Calculated properties

When YPt2B (P6222) is calculated with r²SCAN, the width of the hyperbolic range of photon energy is 0.00 eV, the chroma C* is 5, the lightness L* is 75, the redness a* is 1, the yellowness b* is 5 and the least plasma energy over polarisations is 1.29 eV.

When HfSI (P42/mmc) is calculated with r2SCAN+rVV10, the width of the hyperbolic range of photon energy is 1.25 eV, the chroma C* is 5, the lightness L* is 60, the redness a* is -4, the yellowness b* is -4 and the least plasma energy over polarisations is 1.02 eV.

We ran r2SCAN+rVV10 on Ba2C6As (R-3m) and found that its width of the hyperbolic range of photon energy is 0.73 eV, its chroma C* is 12, its lightness L* is 50, its redness a* is 8, its yellowness b* is -9 and its least plasma energy over polarisations is 1.44 eV.

We ran r2SCAN+rVV10 on CsTaTe3 (P63/mmc) and found that its width of the hyperbolic range of photon energy is 0.00 eV, its chroma C* is 13, its lightness L* is 61, its redness a* is 9, its yellowness b* is 10 and its least plasma energy over polarisations is 1.13 eV.

When Li2PdPt (R-3m) is calculated with r²SCAN, the width of the hyperbolic range of photon energy is 1.38 eV, the chroma C* is 3, the lightness L* is 80, the redness a* is 1, the yellowness b* is 3 and the least plasma energy over polarisations is 3.13 eV.

We ran r²SCAN on ThCoP (P-6m2) and found that its width of the hyperbolic range of photon energy is 0.00 eV, its chroma C* is 6, its lightness L* is 69, its redness a* is 5, its yellowness b* is -3 and its least plasma energy over polarisations is 2.82 eV.

When SrSbSe2F (P4/nmm) is calculated with r²SCAN, the width of the hyperbolic range of photon energy is 0.16 eV, the chroma C* is 4, the lightness L* is 75, the redness a* is -4, the yellowness b* is 0.00 and the share of sunlight that a flat surface absorbs is 50 %.

When BaCuSn2 (Cmcm) is calculated with r2SCAN+rVV10, the width of the hyperbolic range of photon energy is 0.00 eV, the chroma C* is 4, the lightness L* is 75, the redness a* is 0.00, the yellowness b* is 4 and the least plasma energy over polarisations is 2.68 eV.